Calculated properties

We ran optB86b-vdW on the (10-11) surface of V2Ru (space group P-3m1) (10.7 Å film) (remark: doubtful: it includes the strain energy of another functional's geometry) and found that its surface energy per unit area is 3.3 J m⁻².
We ran HSE12s on the (100) face of YPdAs₂ (space group #129) (d_slab = 12.0 Å) (remark: doubtful: it includes the strain energy of another functional's geometry) and found that its surface energy per unit area is 1.0 J m⁻².
When the (010) surface of Fe3B4 (space group Immm) (4.4 Å film) is calculated with HSE06 (remark: doubtful: it includes the strain energy of another functional's geometry), the surface energy per unit area is 2.6 J m⁻².
We ran HISS on the (100) face of In₂S₃ (indium(III) sulfide) (space group #11) (d_slab = 12.4 Å) (remark: doubtful: it includes the strain energy of another functional's geometry) and found that its surface energy per unit area is 0.3 J m⁻².
When the (010) face of In₄AlP₂Sb₃ (space group #8) (d_slab = 4.4 Å) is calculated with r2SCAN, the surface energy per unit area is 0.4 J m⁻².
When the (0001) surface of TaIr3 (space group R-3m) (11.1 Å film) is calculated with r2SCAN+SOC (remark: doubtful: it includes the strain energy of another functional's geometry), the surface energy per unit area is 2.8 J m⁻².
We ran PBEsol on the (100) face of MoFeRhNi (space group #119) (d_slab = 3.6 Å) and found that its surface energy per unit area is 2.9 J m⁻².
When the (010) face of RhNbO₄ (space group #13) (d_slab = 5.7 Å) is calculated with HISS (remark: doubtful: it includes the strain energy of another functional's geometry), the surface energy per unit area is 1.6 J m⁻².
We ran HSE06 on the (010) surface of PbSnS2 (space group C2/m) (8.2 Å film) (remark: doubtful: it includes the strain energy of another functional's geometry) and found that its surface energy per unit area is 0.1 J m⁻².
We ran r2SCAN on the (001) face of Au₈Sn (space group #139) (d_slab = 8.2 Å) and found that its surface energy per unit area is 0.9 J m⁻².
When the (100) face of CrAs₂ (chromium diarsenide) (space group #12) (d_slab = 7.6 Å) is calculated with LDA (remark: doubtful: it includes the strain energy of another functional's geometry), the surface energy per unit area is 1.4 J m⁻².
We ran PBEsol on the (112̄0) face of NbAu₂Ag (space group #160) (d_slab = 4.4 Å) and found that its surface energy per unit area is 1.5 J m⁻².
When the (110) face of HfTiAuCu (space group #99) (d_slab = 9.3 Å) is calculated with r2SCAN, the surface energy per unit area is 1.8 J m⁻².
We ran PBEsol on the (001) face of UCrO₄ (space group #14) (d_slab = 8.0 Å) and found that its surface energy per unit area is 1.0 J m⁻².
When the (101̄0) face of Y₃Pd₂Zn (space group #164) (d_slab = 12.8 Å) is calculated with r2SCAN, the surface energy per unit area is 1.2 J m⁻².
We ran PET-OMat-S (machine-learned potential) on the (110) face of VPt₈ (space group #139) (d_slab = 5.9 Å) and found that its surface energy per unit area is 1.8 J m⁻².
When the (10-10) surface of HfZrSn (space group P-62m) (20.0 Å film) is calculated with r2SCAN+SOC (remark: doubtful: it includes the strain energy of another functional's geometry), the surface energy per unit area is 1.9 J m⁻².
When the (101) face of α-thorium tetrachloride (d_slab = 11.5 Å) is calculated with HSE06, the surface energy per unit area is 0.1 J m⁻².
When the (101̄0) face of CdGa₂HfO₆ (space group #164) (d_slab = 11.9 Å) is calculated with r2SCAN, the surface energy per unit area is 0.4 J m⁻².
We ran r2SCAN on the (112̄0) face of Co₂PdNi₄ (space group #160) (d_slab = 3.8 Å) (remark: doubtful: it includes the strain energy of another functional's geometry) and found that its surface energy per unit area is 2.2 J m⁻².
We ran MACE-MPA-0 (machine-learned potential) on the (100) face of IrB (iridium monoboride) (space group #129) (d_slab = 12.8 Å) and found that its surface energy per unit area is 2.2 J m⁻².
When the (010) face of CdZn₄S₂Te₃ (space group #8) (d_slab = 6.2 Å) is calculated with optPBE-vdW (remark: doubtful: it includes the strain energy of another functional's geometry), the surface energy per unit area is 0.4 J m⁻².
When the (110) face of Cs₂NaCrF₆ (space group #225) (d_slab = 9.2 Å) is calculated with PBEsol, the surface energy per unit area is 0.4 J m⁻².
When the (0001) surface of Ca3InN3 (space group P63/m) (5.0 Å film) is calculated with LDA (remark: doubtful: it includes the strain energy of another functional's geometry), the surface energy per unit area is 0.8 J m⁻².
We ran BLYP on the (001) face of PuSb (plutonium monoantimonide) (space group #225) (d_slab = 12.3 Å) (remark: doubtful: it includes the strain energy of another functional's geometry) and found that its surface energy per unit area is 0.4 J m⁻².
We ran HSE06 on the (101̄0) face of CaTaN₂ (space group #166) (d_slab = 4.5 Å) (remark: doubtful: it includes the strain energy of another functional's geometry) and found that its surface energy per unit area is 2.6 J m⁻².
When the (010) face of InGa₂P₂Sb (space group #44) (d_slab = 4.1 Å) is calculated with r2SCAN+rVV10, the surface energy per unit area is 0.6 J m⁻².
We ran r2SCAN on the (112̄0) face of ZrTa₃Al₂C₂ (space group #156) (d_slab = 7.8 Å) and found that its surface energy per unit area is 2.7 J m⁻².
When the (111) face of L12 Fe₃Ni (d_slab = 4.0 Å) is calculated with r2SCAN (remark: doubtful: it includes the strain energy of another functional's geometry), the surface energy per unit area is 2.2 J m⁻².
When the (0001) face of Mg₄PdAu₂ (space group #166) (d_slab = 21.9 Å) is calculated with r2SCAN+SOC, the surface energy per unit area is 0.9 J m⁻².
When the (100) face of Y₄Ga₂O (space group #139) (d_slab = 4.5 Å) is calculated with LDA (remark: doubtful: it includes the strain energy of another functional's geometry), the surface energy per unit area is 1.2 J m⁻².
When the (100) face of Hg₃ZnSe₄ (space group #121) (d_slab = 15.0 Å) is calculated with LDA (remark: doubtful: it includes the strain energy of another functional's geometry), the surface energy per unit area is 0.8 J m⁻².